Simulation summary

## scandium zirconium carbide (Sc4ZrC4) (space group I4/m)
r²SCAN results
theoretical density: 4.06 g/cc
energy relative to competing phases: 180 meV/atom
atomisation energy per atom: 6.35 eV/atom
density of states at the Fermi energy: 0.61 per eV per atom

## lanthanum indium nitride (La3InN2) (space group P63/mmc)
r²SCAN results
mean atomic volume: 23.4 Å3/atom

## potassium lanthanum sulfide (K2La2S3) (space group R-3m)
r²SCAN+rVV10 results
theoretical density: 3.29 g/cc
atomisation energy per atom: 4.73 eV/atom
density of states at the Fermi energy: 0.363 per eV per atom

## Sc2Ta2W3Re2 intermetallic (space group P-3m1)
r²SCAN+rVV10 results
theoretical density: 14.35 g/cc
energy relative to competing phases: 156 meV/atom
atomisation energy per atom: 7.44 eV/atom
density of states at the Fermi energy: 0.57 per eV per atom

## lead lanthanum oxide (Pb2La2O7) (space group Fd-3m)
HSE06 results
calculated energy gap: 2.20 eV

## CuHgBe2GaTe5 (space group P21)
HSE06 results
calculated minimum direct band gap: 1.59 eV
calculated band gap including spin-orbit coupling: 1.33 eV

## Sc2PdAu intermetallic (space group Fm-3m)
r²SCAN results
theoretical density: 8.76 g/cc
energy relative to competing phases: 9 meV/atom
atomisation energy per atom: 4.77 eV/atom
density of states at the Fermi energy: 0.68 per eV per atom

## Ba2SrB6S12 (space group R-3), (0001) surface
r²SCAN results
γ_surf: 0.22 J/m²

## La4Os intermetallic (space group I41/amd), (101) facet
LDA results
electron work function: 2.91 eV

## LiCo2Ni2 intermetallic (space group I4/mmm)
r²SCAN results
enthalpy of formation: 0.06 eV/atom

## Ti2CN (space group I41/amd), (001) facet
r²SCAN results
electron work function: 3.42 eV

## SrYScHf2N5 (space group R3m)
r²SCAN results
shear modulus: 144 GPa
E-modulus: 348 GPa

## thallium neodymium selenide (TlNdSe2) (space group R-3m), neutral selenium-site vacancy, Se-rich
r²SCAN results
formation energy E_f: 4.27 eV

## MoNi4Cu2Pb intermetallic (space group I-4m2)
r²SCAN results
mean atomic volume: 14.0 Å3/atom

## KHC2O (space group P1)
r²SCAN+rVV10 results
mean atomic volume: 12.1 Å3/atom

## NaBiS2 (space group Fd-3m), neutral Bi vacancy, Bi-rich
r²SCAN results
formation energy E_f: 3.75 eV